Simulation summary

Compound  Symmetry  Case  Functional  Remark  Result
clean (110) facet of W  -  reaction AlMe2(OiPr) → AlC4H10O* + CH3* (AlMe2(OiPr) = isopropoxodimethylaluminium) at a full inhibitor layer of acetylacetone (enol) (bound by Hacac → C5H7O2* + ½ H2; 2.7 per nm²), 1.48 nm² cell  rev-vdW-DF2//r²SCAN+rVV10  not checked against measurements; from a constrained structure, not a true saddle  E_TS relative to the separated reactants 1.42 eV; transition-state energy relative to the adsorbed state 1.92 eV; ΔE_TS, inhibited minus uninhibited surface, each at its best site 3.97 eV
the reactant complex of the gas-phase protolysis MoO2Br2 + HCOOH → MoO2(HCOO)Br + HBr  -  singlet  ωB97X-D3(BJ)  -  entropy relative to the separated reactants at 298 K and 1 bar -165.7 J/(mol K); Hirshfeld charge of the first reactant fragment -0.09 e
amorphous Ga-Zn mixed oxide with a molar Ga-to-Zn ratio of 1:5  -  H atom (neighbours Ga at 1.57 Å (which has 3 O); nearest O at 2.62 and 2.78 Å) at an O vacancy holding one H (charge 0; as H on metal; the missing O was bonded to 1 Ga and 2 Zn; nearest metals Ga at 1.6 Å, Zn at 2.1 Å, Zn at 2.9 Å, Zn at 3.1 Å and Zn at 3.5 Å)  LAK on r²SCAN geometries  not checked against measurements; a learned potential made the glass; this form is never the stable one in HSE06  ¹H isotropic hyperfine parameter a 22.1 MHz; ¹H A-tensor principal value (smallest by absolute value) 19.6 MHz; ¹H A-tensor principal value (middle by absolute value) 20.6 MHz; principal hyperfine parameter A_ii of ¹H (largest in magnitude) 26.1 MHz
α-cristobalite SiO₂(101) surface with 4.9 single silanol groups per nm²  -  C atom (in C4H12NO3Si; bonded to 3 H and N) of the adsorbed product of the step O-SiMe2(NMe2)* + O3 → O-SiMe2(NMeCH2-OOOH)* (earlier: SiMe2(NMe2)2 binds at O-H and loses NMe2 as HNMe2), coverage 0.61 per nm²  r²SCAN+rVV10  the product may have lower forms  interatomic distance between bonded C and H atoms 1.09 Å; interatomic distance between bonded C and N atoms 1.48 Å; height along the surface normal, measured from the adsorbate-free slab's topmost heavy atom 1.7 Å
amorphous-like RuO₂ layer on Ru(0001) with 3.8 surface OH per nm² (modelling Ru's native oxide)  -  reaction [C6H6N]* + Ru(tmm)(CO)3 → [C6H6N]Ru(tmm)(CO)2* + CO (Ru(tmm)(CO)3 = tricarbonyl(trimethylenemethane)ruthenium) at a full inhibitor layer of aniline (bound by aniline + OH* → C6H6N* + H2O; 3.8 per nm²), 1.57 nm² cell  rev-vdW-DF2//r²SCAN+rVV10  not checked against measurements; from a constrained structure, not a true saddle; its electronic state is in doubt; one patch of a glass that a learned potential made  E_TS relative to the separated reactants 3.29 eV; transition-state energy relative to the adsorbed state 3.69 eV
oxidation of GeH₃–SnH₃ (GeSn model cluster) at the Ge–Sn bond by CH3COOOH(aq)  -  3 further explicit waters, etchant at 1 mol/L, one-step oxidation  PBE0-D3(BJ)/SMD//B3LYP-D4  this method missed its lab check  Gibbs energy change ΔG for forming the prereaction complex from the separated reactants at 25 °C 21.1 kJ/mol; free-energy barrier from the separated reactants for formation of the Ge–O and Sn–O bonds with cleavage of the Ge–Sn and O–O bonds at 25 °C 117.9 kJ/mol; Gibbs free energy of the product complex relative to the separated reactants at 25 °C -326.4 kJ/mol
O_i in a-In-Ga-Zn-O (In:Ga:Zn = 3:1:2)  -  at a site where it rests at charge 0 as a peroxide ion, with O bonded to Ga at 1.92 Å, Zn at 1.98 Å, and O bonded to Ga at 2.02 Å, Ga at 2.09 Å, Fermi level at the conduction band minimum, against ½O2  r2SCAN meta-GGA  a learned potential made the glass; not checked against measurements, and a related check on crystals missed; a single hole may be bound too weakly; one site in one model  formation energy in charge state -1 0.60 eV
gas-phase ion-pair formation e⁻ + nHexNH2 → CH3CH2CH2CH2CH2⁻ + CH2NH2⁺ + e⁻  -  parent molecule: hexylamine  r²SCAN-D4//ωB97X-D3(BJ)  not checked against measurements  thermodynamic threshold energy at 0 K 9.72 eV
ZnO  -  F-Cu pair (F_O–Cu_Zn), in its lowest form at each charge  HSE06 hybrid DFT  not checked against measurements  Ω_rel at q = 0 5.9 Å3; slope of the defect formation energy versus biaxial strain in the (001) plane (tensile positive) for charge state 0 -84 meV/%; minimum ∂E_form/∂ε over orientations, uniaxial tension along [100] with lateral relaxation, charge state 0 -25 meV/%; strain sensitivity of the defect formation energy under [100] uniaxial tensile stress, signed maximum over orientations (q = 0) -23 meV/%
Ta₂O₅ (amorphous)  -  one He atom, at one cell's bottleneck, in a ring of 7 Ta and 7 O atoms, centred 1.73 Å from the nearest atom of the undisturbed glass, closest contact He to O 2.09 Å, at the transition state  r²SCAN+rVV10  a learned potential made the glass  Bader effective charge of helium -0.03 e; largest single-atom displacement of the glass network 0.37 Å; deformation energy of the glass 0.26 eV
amorphous 3:1:1 indium-gallium-zinc oxide  -  In atom (neighbours O at 2.03, 2.04, 2.08 and 2.12 Å; nearest metal In at 3.22 Å; 2.35 Å from the defect) at an O vacancy (charge +2; the missing O was bonded to 4 In; nearest metals In at 2.4 Å, Ga at 2.4 Å, In at 2.6 Å, In at 2.7 Å and In at 2.7 Å)  r2SCAN meta-GGA  such values missed their lab check, which had only other elements; a learned potential made the glass; the structure isn't a minimum in HSE06; the sign means little, as η is near 1  ¹¹⁵In NMR quadrupolar coupling parameter C_Q 269 MHz; asymmetry η_Q of the quadrupole coupling tensor 0.97
O-site N dopant in amorphous InGaZnO (In/Ga/Zn = 4/1/1)  -  at an O site originally bonded to Zn at 2.02 Å, In at 2.16 Å, In at 2.16 Å, In at 2.39 Å  HSE06 hybrid DFT  a learned potential made the glass; not checked against measurements, and a related check on crystals missed; a single hole may be bound too weakly; one site in one model  effective U of the defect 0.16 eV
shandite-type Rh₃Pb₂S₂  -  r2SCAN structure  PBEsol + Boltzmann transport with a constant relaxation time  the same calculation in r2SCAN missed its lab check on Hall coefficients for a constant mean free path  ordinary Hall coefficient for B ∥ a and ω_cτ ≪ 1 at 295 K (R_H < 0 for electrons) -6.09 ×10⁻¹⁰ m³/C; low-field ordinary Hall coeff. (295 K, B ∥ c, n-type negative) -0.489 ×10⁻¹⁰ m³/C; directional mean of the ordinary Hall coefficient for ω_cτ ≪ 1 at 295 K (R_H < 0 for electrons) -4.23 ×10⁻¹⁰ m³/C
β-Si₃N₄  No. 176  -  RPBE//rev-vdW-DF2  not checked against measurements; has imaginary modes  harmonic-phonon reaction free energy for formation from solid Si and N₂ gas (200 °C, 1 bar) -0.590 eV atom⁻¹; harmonic-phonon reaction free energy for formation from solid Si and N₂ gas (300 °C, 1 bar) -0.534 eV atom⁻¹; harmonic-phonon reaction free energy for formation from solid Si and N₂ gas (400 °C, 1 bar) -0.478 eV atom⁻¹
MoSi₂  -  step edge parallel to [33̄1] between (110) terraces, C11b structure, unreconstructed, one layer high, from the vicinal (5 4 -3) surface with terraces 10.2 Å wide  LDA on rescaled PBEsol geometries  such dipoles came out smaller than the few measured ones  step dipole moment per repeat unit (positive when it reduces the work function) 0.078 D
the reaction Ru(CH3)Cp(CO)2* + O* → Ru(CH3)(CO)2* + cyclo[CH(O)CHCHCHCH]* on Ru(0001)  -  -  harmonic transition-state theory on optB88-vdW//rev-vdW-DF2  the same calculation in rev-vdW-DF2 missed its lab check on barriers; only an estimate, as no saddle converged  log10 of the site-normalized forward rate constant in s⁻¹ at unit coverages, 200 °C -5.5; log10 of the site-normalized forward rate constant in s⁻¹ at unit coverages, 300 °C -2.2; log10 of the site-normalized forward rate constant in s⁻¹ at unit coverages, 400 °C 0.2; lg(k_rev/s⁻¹) at 300 °C, site-normalised, unit coverages 1.9